First-principles data

Formula	Symmetry	System	Method	Lowest zone-center optical phonon frequency (negative if imaginary) [cm-1]
hexagonal-diamond germanium	-	-	PBEsol	50.13
Na6SbBi	P-6m2	+1% [0001] uniaxial strain	PBEsol	39.45
ZrSiS (zirconium silicon sulfide)	P4/nmm	+1.6% [100] uniaxial strain	AM05	129.7
Cd2Mg6S5Se3	P3m1	-	PET-OMat-S (machine-learned potential)	24.78
Sr2CaMoO6	I4/m	-	PET-OMAD-S (machine-learned potential)	-85.52
Ga2AlAs3	Cm	-	MACE-MPA-0 (machine-learned potential)	65.31
TaMoS2Se2	P-6m2	+2.4% biaxial strain in the (0001) plane, other dimensions held	PBE+D3(BJ)	22.06
InGa3Se4	P3m1	-	SevenNet-0+D3(BJ) (machine-learned potential)	18.45